First-principles data

(100)-oriented VRh surface in Cmmm, #65, 11.5 Å film by vdW-DF => E_vac − E_F 4.19 eV
(010)-oriented CuPtSb surface in Cmce, #64, 12.0 Å film by r²SCAN => E_vac − E_F 4.79 eV
(11-20)-oriented ordered Ba0.5Ca0.5AuAs surface in P-3m1, #164, 11.1 Å film by optB88-vdW => E_vac − E_F 3.71 eV
(100)-oriented ordered Hf0.5Zr0.5Zn2 surface in Immm, #71, 8.5 Å film by HSE => E_vac − E_F 4.48 eV
(10-10)-oriented Hf3Ir2CuAl3 surface in P-62m, #189, 12.4 Å film by r²SCAN => E_vac − E_F 4.17 eV
SrPd2Sb in Pnma, (010) surface, 10.6 Å film by GGA-PBEsol => E_vac − E_F 3.71 eV
Zr2AuZn in P4/mmm, (110) surface, 8.7 Å film by MVS => E_vac − E_F 3.86 eV
Au6Cu5In, (001) thin film, about 13 Å thick ({110} on the underlying cubic axes) by N12 => E_vac − E_F 4.62 eV
(110)-oriented Ti4TaAl5 surface in P4/mmm, #123, 4.0 Å film by r2SCAN+SOC => E_vac − E_F 4.03 eV
Mg2LaZn2 in I4/mmm, (100) surface, 4.3 Å film by r²SCAN => E_vac − E_F 3.38 eV
Pd3AuSn6 in R-3m, (11-20) surface, 8.8 Å film by TM => E_vac − E_F 4.45 eV
(110)-oriented MnRhPtAl surface in F-43m, #216, 4.3 Å film by GGA-PBEsol => E_vac − E_F 4.78 eV
V2MoAu in P4/mmm, (110) surface, 11.0 Å film by r²SCAN => E_vac − E_F 4.65 eV
(001)-oriented Rh2In9 surface in P21/c, #14, 14.5 Å film by r²SCAN => E_vac − E_F 4.18 eV
(100)-oriented FeRh2Co surface in I-4m2, #119, 3.6 Å film by GGA-PBEsol => E_vac − E_F 4.79 eV
(11-20)-oriented ordered InP0.25As0.75 surface in R-3m, #166, 4.0 Å film by GGA-PBEsol => E_vac − E_F 4.67 eV